Simulation summary

adsorbed CH3NCH2 on the Si-terminated (011) facet of PtSi (axes chosen so that b < a < c) | rev-vdW-DF2 | change in zero-point energy upon adsorption: 0.06 eV | net Bader charge of the adsorbate: -1.23 e | ΔΦ_ads at an area of 1.58 nm² per adsorbate: -0.46 eV | top harmonic vibrational frequency of the adsorbed species: 2998 cm^-1